ordered Sn0.125Si0.875 [I-42m, tetragonal] was studied in DFT-r2SCAN, where its density equals 3.025 g/cm³, its mean distance to the nearest neighbour equals 2.382 Å, its lattice constant a equals 5.577 Å, its lattice constant c equals 11.13 Å and its mean distance from the Sn site to its 4 nearest neighbours equals 2.560 Å.
Within DFT (LDA), HfV2C2 [R-3m, rhombohedral] is found to have a density of states within about 0.2 eV of the Fermi level of 0.441 states/eV per atom.
NaCaIrH6 [P4/nmm, tetragonal] (+1.6% (001) biaxial strain, out-of-plane dimension fixed) was studied in MS-B86bl, where its mean electron effective mass equals 0.58 electron masses.
Within DFT-r2SCAN, Ag3SiTe4 [I-42m, tetragonal] (lattice fixed to that of Cu3SiTe4) is found to have a density of states within about 0.2 eV of the Fermi level of 0.472 states/eV per atom.
TiB [Pnma, orthorhombic] (+2.4% (010) biaxial strain, out-of-plane dimension fixed) was studied in DFT-r2SCAN, where its density of states within about 0.2 eV of the Fermi level equals 0.488 states/eV per atom, its energy relative to the unstrained cell equals 19.80 meV/atom and its mean in-plane stress, positive in tension equals 11.71 GPa.
HfSn2S6 [P-31m] was studied in rev-vdW-DF2, where its formation energy equals -0.8 eV per atom.
C6H18BGaO [P21/c] (at 0.5 GPa) was studied in TM, where its hole mass (harmonic mean over directions) equals 4.109 m_e.
Mg2SnSiN4 [I-4] (-4.5% biaxial strain in the (001) plane, other dimensions held) was studied in DSH, where its computed band gap equals 4.8 eV.
PuRu3B2 [P6/mmm] was studied in DFT-PBEsol, where its volume equals 13 Å³ per atom.
Within SG4, Cu2CdIn2Se5 [Cm] is found to have a formation energy of -0.4 eV per atom.
Within DFT-HSE06, ordered In0.5Ga0.5P [P3m1, trigonal] (+3% biaxial strain parallel to (0001)) is found to have a lattice constant a of 4.122 Å, a lattice constant c of 19.58 Å, a density of 4.262 g/cm³, a mean distance to the nearest neighbour of 2.455 Å, a shortest distance from Ga to its first shell of neighbours of 2.374 Å and a longest distance from Ga to its first shell of neighbours of 2.485 Å.
Within r²SCANh, Al2SnGeO7 [Cm, monoclinic] is found to have a computed band gap of 4.3 eV.
AgHg2GaTe4 [I-42m, tetragonal] (-0.75% biaxial strain parallel to (001)) was studied in DFT-r2SCAN (remark: doubtful: the gap is so narrow that the bands may be crossed or inverted), where its computed smallest direct gap equals 0.136 eV.
FeSi [P21/c, monoclinic] (uniaxial strain ε = +1.6% along [100]) was studied in DFT-r2SCAN, where its net magnetic moment equals 0.5 μB per atom. Experimentally, unstrained FeSi (phase not stated) has a saturation moment per atom of 0.1 μB (5 K, disordered alloy, per Fe atom, magnetisation measurements).
Within PBEsol+SOC, PuRh2Si2 [I4/mmm, tetragonal] (+3% (100) biaxial strain, out-of-plane dimension fixed) (remark: not the ground state) is found to have a density of states within about 0.2 eV of the Fermi level of 1.571 states/eV per atom, a largest spin moment on one atom of 4.640 μB and a largest orbital moment on one atom, in size of 2.651 μB.
C6H7NO3 [P21/m, monoclinic] (pressurized to 6 GPa) was studied in DFT (LDA), where its hole mass (harmonic mean over directions) equals 1.769 m_e.